| Formula | Symmetry | Theory | Magnitude of ms(Np) with SOC [μB] |
|---|---|---|---|
| Cs₃Sr₂NpSe₆ | #12 | r2SCAN+rVV10 | 2.41 |